Within RPBE//rev-vdW-DF2, the elementary step SiH$_3$N(CH$_3$)$_2$* → SiH$_2$N(CH$_3$)$_2$* + H* on Mo$_3$Si(110) (Si termination) with PF$_3$ pre-adsorbed at 3.7 per nm² (supercell area of 1.35 nm²) (remark: the layer rearranges into a higher form than its reference, and a lower one may exist) is found to have an E$_{TS}$ − E(gas-phase reactant) of 0.52 eV and a change in apparent activation energy relative to the clean surface, both measured from the gas phase of 1.49 eV.